Calculated properties

formula	symmetry	case	method	remark	result	observed
B₂Ga₂N₃Sb	R3m	-	rev-vdW-DF2	-	V/N 11.6 Å³/atom	-
Cd₇MnSeTe₇	Pmm2	-	r2SCAN	-	V/N 34.0 Å³/atom	-
C₂₂H₁₄N₂O₂S	C2/c	+0.8% biaxial strain in the (100) plane	HSE06+D3(BJ)	doubtful	CBM effective mass 3.73 mₑ	-
HgTa2O6	P42/mnm	-	HSE06	-	formation energy -2.34 eV/atom	-
ClO₃RbRe	P2₁/m	-	HSE06	doubtful: the result may have an error that comes from the set-up or the analysis	maximum spin magnetic moment on a single atom 0.365 Bohr magnetons	-
AgCuN₆Si₄	P6̄m2	-	HSE06	-	calculated bandgap 0.85 eV	-
C₂Ca	I4/mmm	+4.5% biaxial strain in the (001) plane	PBEsol	-	ε_zz (z normal to the (001) plane) -0.610 %	-
Ca₃HfO₇Ti	I4mm	at 8 GPa	r2SCAN	-	orientationally averaged effective hole mass (harmonic average) 1.320 mₑ	-
Ga₆NP₅	P3m1	+1% biaxial strain in the (0001) plane	PBEsol	-	E(ε) − E(0) 1.934 meV/atom; ⟨σ_∥⟩ (tension positive) 1.939 GPa	-
As2SO2	P1	P1 order with 44% unlike pairs	GW (G0W0@HSE06)	-	calculated bandgap 4.64 eV	-
CSi₇Sn₄	P3m1	-	HSE06	-	formation energy 0.47 eV/atom	-
IrLiO₆Si₂	R3	-	LDA	-	CBM effective mass 1.08 mₑ	-
Ni3Pd	I4/mmm	spins ferromagnetic	HSE06	-	calculated bandgap 0.00 eV	-
B₂BaO₄	R3c	-	r2SCAN	-	lowest zone-center optical phonon frequency (negative if imaginary) 54.88 1/cm; mean high-frequency relative permittivity 2.691; orientationally averaged refractive index in the long-wavelength limit 1.640; birefringence n_∥ − n_⊥ relative to the optic axis -0.117	refractive index 1.66 (β, single crystal), size of the birefringence 0.118 (beta)
Hg2Cd3S4Te	R3m	+0.75% biaxial strain in the (10-10) plane	r2SCAN	-	unit-cell parameter a 4.242 Å; lattice parameter c 52.73 Å; theoretical density 5.979 g/cc; mean nearest-neighbour distance 2.582 Å; shortest Hg–neighbor distance in the first coordination shell 2.546 Å; largest Hg–ligand distance in the first coordination shell 2.847 Å	-
Rh21CoPt2	Immm	-	PBEsol+DMFT	-	maximum long-time d-shell magnetic moment in the paramagnetic phase 1.168 Bohr magnetons; maximum equal-time d-shell moment 1.831 Bohr magnetons; quasiparticle mass enhancement 1.374	-
NiRu₂	C2/m	-	SevenNet-0 (machine-learned potential)	-	bulk elastic modulus 264 GPa	-
Br₂HfI₄In₂	C2/m	-1.5% biaxial strain in the (100) plane	MACE-MPA-0 (machine-learned potential)	-	V/N 40.5 Å³/atom	-
CH₃Cl₃Sn	Pnma	at 4 GPa	rVV10	-	CBM effective mass 0.63 mₑ	-
AgIn₂KO₂	Cm	-	MS-PBEl	doubtful: it includes the strain energy of another functional's geometry	formation energy -0.84 eV/atom	-
AuBa₂IO₂	R3̄m	-	PBEsol	-	bulk elastic modulus 43 GPa	-
orthorhombic perovskite KNbO₃	-	at 2.5 GPa	mTASK	-	CBM effective mass 0.53 mₑ	-
Ta₃Te₈W	P6̄m2	at 8 GPa	rev-vdW-DF2	-	near-Fermi-level density of states (DOS, window half-width ≈ 0.4 eV) 0.630 states/eV per atom	-
B3 BeS	-	-	mBJ	-	orientationally averaged effective hole mass (harmonic average) 0.547 mₑ	-
Cu₆NiZn	P4/mmm	-	r2SCAN	-	V/N 11.5 Å³/atom	-
ordered YTa₀.₅Nb₀.₅O₄	Pnc2	at 12 GPa	r2SCAN	-	unit-cell parameter a 5.099 Å; cell length b 4.490 Å; lattice parameter c 12.67 Å; theoretical density 6.635 g/cc; mean nearest-neighbour distance 1.963 Å	-
Au₂C₂N₂OS	Pm	on the lattice of Ag2N2C2SO	DSH	-	calculated bandgap 3.71 eV	-
GeMoTi	Pnma	-	OFR2	-	near-Fermi-level density of states (DOS, window half-width ≈ 0.4 eV) 0.529 states/eV per atom	-
S₄TaW	P6̄m2	-	LDA	-	near-Fermi-level density of states (DOS, window half-width ≈ 0.2 eV) 0.407 states/eV per atom	-
Ba₂I₆Sr	P6̄2m	-	r²SCAN+D3(BJ)	-	CBM effective mass 0.51 mₑ	-
L12 PtNi3	Pm-3m	+1.2% shear strain between [110] and [001]	r2SCAN	-	net spin moment 0.70 Bohr magnetons per atom	unstrained PtNi3 (Cu3Au type (L1_2), ordered, Pm-3m): saturation moment per atom 0.38 μB (annealed, ordered; extrapolated to 0 K)
CdI₃Na	R3̄	+2% biaxial strain in the (0001) plane, other dimensions held	PET-OMat-S (machine-learned potential)	-	E(ε) − E(0) 3.621 meV/atom; ⟨σ_∥⟩ (tension positive) 0.735 GPa	-